Task: estimate the HSE06 result for Ni(Si) in zinc-blende SiGe (an ordered alloy, charge -2, spin 1, about C3v symmetry, nucleus: Si with 4 Ge at 2.37 to 2.41 Å, 3.84 Å from the atom with the most spin, mean of 3 alike).
Answer: integrated spin magnetization in the atom's Voronoi volume 0.015 electrons, net s-electron spin within the atom's projector augmented-wave sphere 0.002 electrons and l = 1 component of the spin population in the atom's PAW sphere 0.007 electrons

Q: What does ωB97X-D3(BJ) give for the gas-phase ligand exchange W((CH3)3CN)2(N(CH3)2)2 + SiH2Cl2 → W((CH3)3CN)2(N(CH3)2)Cl + SiH2ClN(CH3)2?
A: The entropy of activation at 298 K and 1 bar (singlet pathway, from separated reactants) is -231.5 J/(mol K) and the zero-point energy correction to the activation enthalpy from separated reactants (singlet pathway) is 11.4 kJ mol⁻¹.

Q: What does rev-vdW-DF2 give for cyclo-[CCCHCHCH] on Al-terminated Ni2Al3(10-11)?
A: The net charge of the adsorbed species by Bader analysis is -2.36 e, the ΔΦ_ads at an area of 1.21 nm² per adsorbate is -0.05 eV and the top harmonic vibrational frequency of the adsorbed species is 3118 cm⁻¹.

Q: What does r2SCAN give for a Cd(Ga)-Cd(Ga) pair in gallium nitride (GaN) (total spin moment of 3 μB in the +1 charge state and 2 μB in the 0 charge state) (remark: the spin is unsure; one charge would lose its carrier to a band; such energies were too low in their lab check)?
A: The E_em for electron capture at q = +1 (vertical, if radiative) is 2.36 eV.